Computed values

Crystal, Case, Method, Remark, Ec − ε(-1/+1) [eV], ε(-1/+1) − Ev [eV]
single N-for-O substitution in a low-density model of amorphous InGaZnO4 at 4.75 g/cm³, where the host O had one 2.06 Å bond to Zn and two bonds to In of 2.07 and 2.09 Å, DD-PBE0, "a learned potential made the glass; not checked against measurements, and a related check on crystals missed; one site in one model", 1.49, 2.29